Calculated properties

(110)-oriented Mg₂SeTe surface (space group P4/mmm, no. 123), film thickness 8.6 Å | HSE | specific surface energy 0.2 J m-2
(100)-oriented In₄Ag surface (space group I4/m, no. 87), film thickness 6.9 Å | GGA-PBEsol | specific surface energy 0.4 J m-2
(100)-oriented Pt₂MnTa surface (space group I4/mmm, no. 139), film thickness 5.8 Å | HSE (remark: doubtful: it includes the strain energy of another functional's geometry) | specific surface energy 2.1 J m-2
(110)-oriented Cu₃Ni surface (space group P4/mmm, no. 123), film thickness 8.8 Å | r²SCAN | specific surface energy 2.0 J m-2